Within r²SCAN, Sc3MgAg2 [P4/mmm] is found to have an average partial charge on scandium by Bader partitioning of 1.36 e, an average partial charge on magnesium by Bader partitioning of -0.36 e and an average partial charge on silver by Bader partitioning of -1.87 e.
Within HSE06, NiZr<sub>2</sub>Te<sub>4</sub> [Cm, #8] is found to have a calculated SOC-corrected band gap of 0.00 eV.
Within r²SCAN, TlYHgF<sub>6</sub> [P312, #149] is found to have an effective mass of electrons of 1.20 m_0.
Within r²SCAN+rVV10, Cu3In3SiSe8 [P-4] is found to have a rigidity modulus of 22.6 GPa, a Young's modulus of elasticity of 59.5 GPa, a Poisson coefficient of 0.32, a theoretical density of 5.44 g/cm3, a K of 53.7 GPa and a universal anisotropy of 0.94.
Cs<sub>2</sub>VBr<sub>4</sub> [I4/mmm, #139] was studied in HSE06, where its calculated smallest direct band-gap energy E<sub>g</sub>,dir equals 3.79 eV.
Within r²SCAN shifted to the HSE06 gap, Eu<sub>3</sub>BiO<sub>7</sub> [P-1, #2] is found to have a calculated energy difference ΔE (absorption onset minus band gap) of 0.04 eV, a photon energy at which the direct absorption coefficient reaches 10 μm⁻¹ of 2.64 eV, an α<sub>direct</sub> at λ = 589 nm of 0.00 per μm and an ideal solar cell efficiency for a 0.5 μm thick absorber with direct absorption only of 10.8 %.
Li<sub>4</sub>ScF<sub>7</sub> [F-43m, #216] was studied in r²SCAN, where its ⟨V<sub>Bader</sub>⟩(Li) equals 2.9 Å3, its ⟨V<sub>Bader</sub>⟩(Sc) equals 8.2 Å3 and its ⟨V<sub>Bader</sub>⟩(F) equals 16.9 Å3.
Within r²SCAN, CrPd<sub>3</sub>Pt<sub>4</sub> [I4/mmm, #139] is found to have a DOS at E<sub>F</sub> of 1.27 per eV per atom.